Within PBEsol, ZrPt2Zn in P4/mmm is found to have an elastic Debye temperature of 260.1 K. Within MACE-MPA-0 (machine-learned potential), Br5Li3Tl2 in C2/m is found to have a volume of 29.3 Å³ per atom. CoP4Ru3Y2 in C222 (-1% (001) biaxial strain) was studied in r2SCAN, where its density of states within about 0.2 eV of the Fermi level equals 0.456 states/eV per atom, its energy relative to the unstrained cell equals 3.596 meV/atom and its mean in-plane stress, positive in tension equals -3.837 GPa. Within r2SCAN, NbS8SnWZr in P-1 is found to have a density of states within about 0.4 eV of the Fermi level of 0.337 states/eV per atom. La2OTe2 in Ibam was studied in TM, where its volume equals 27.8 Å³ per atom. Ca2F6Mg in P-31m was studied in r2SCAN (remark: doubtful: two programs disagree under PBEsol), where its birefringence (extraordinary less ordinary index) equals -0.040. Within r2SCAN, Mg2O3Zn in Immm is found to have a volume of 10.5 Å³ per atom. Within PBEsol, Mo3Nb in Immm (P = 8 GPa) is found to have a volume of 15.3 Å³ per atom. AlBP2 in R3m was studied in PBEsol (remark: without LO-TO splitting), where its top optical phonon equals 707 cm⁻¹. Within r2SCAN, CoIr3Sb4Te4 in R3 ((0001) biaxial strain, ε_∥ = +2.4%, ε_⊥ = 0) is found to have a lowest optical phonon at the zone centre (negative if imaginary) of 88.90 cm⁻¹. Within PBEsol, CdHg3SSeTe2 in Cm is found to have a shear modulus (Hill average) of 13.64 GPa, a Young's modulus (Hill average) of 37.35 GPa, a Poisson's ratio (Hill average) of 0.369, a longitudinal speed of sound in a polycrystal of 2.990 km/s, a transverse speed of sound in a polycrystal of 1.362 km/s and an elastic Debye temperature of 146.3 K. Within PET-OMat-S (machine-learned potential), As3Nb3PSb2Ta3 in C2 is found to have a bulk modulus of 156 GPa.